When Li3Cr2MoO6 (C2/m) is calculated with DFT (r2SCAN) (remark: doubtful), the frequency of the highest optical mode at Γ in the computed cell is 592.3 1/cm and the largest single-site spin moment (m_max) is 2.458 μB.